With r2SCAN, we obtain for the (01-12) surface of Y2Co15Ga2 (R-3m) an E_vac − E_F of 3.92 eV.
Calculations on the (211) surface of NbCoRu (Imma) with r2SCAN yield an E_vac − E_F of 4.52 eV.
With r2SCAN, we obtain for the Zr4PtAl (310) surface (#97) an E_vac − E_F of 3.84 eV.
Calculations on the (100) surface of Ta2NbPt3 (Pmma) with r2SCAN yield an E_vac − E_F of 4.93 eV.
Calculations on the Mo2Fe3Si (10-12) surface (#194) with r2SCAN yield an E_vac − E_F of 4.09 eV.
Calculations on the Sc5AsSe4 (10-17) surface (#166) with r2SCAN yield an E_vac − E_F of 2.94 eV.
Calculations on the Fe4CoSi (110) surface (#123) with r2SCAN yield an E_vac − E_F of 4.80 eV.
With r2SCAN, we obtain for the L21 Ru2CrGe (110) surface an E_vac − E_F of 4.48 eV.